Computed values

Calculations on the reaction BOC(CH3)(CHC(CH3)(O))* → acac* + B* on Ru(10-15) (acac: acetylacetonate) with RPBE//rev-vdW-DF2 (remark: not checked against measurements) yield a ΔE_rxn (species adsorbed separately) of -0.05 eV.